RPBE//rev-vdW-DF2 gives the reaction cyclo[C(C(C)(CH2))CHCHC(CO)CHCH]* → cyclo[C(C(C)(CH2))CHCHCCHCH]* + CO* on Ru(10-11) (remark: not checked against measurements) a reaction energy (each species adsorbed separately) of -0.12 eV.

optB88-vdW//r2SCAN+rVV10 gives the reaction OctSH → C8H17S* + H* (by C-H scission; OctSH = 1-octanethiol) on clean Mo(110) surface (cell footprint 1.54 nm²) (remark: not checked against measurements) a reaction energy (from the separated reactants to the adsorbed products) of -2.42 eV.

optB88-vdW//r2SCAN+rVV10 gives the reaction Ru(C6H6)(chd) → Ru(C6H6)* + chd (Ru(C6H6)(chd) = (benzene)(1,3-cyclohexadiene)ruthenium) at a full inhibitor layer of (dimethylamino)trimethylsilane (bound by SiMe3(NMe2) + H* → SiC3H9* + C2H7N; 2.8 per nm²) on amorphous SiO2 film surface with an areal OH density of 4.1/nm² (cell footprint 1.45 nm²) (remark: not checked against measurements; a spectator ligand has slipped on or left its metal; one patch of a glass that a learned potential made; the slab has a lower form) a reaction energy (from the separated reactants to the separated products) of 3.11 eV.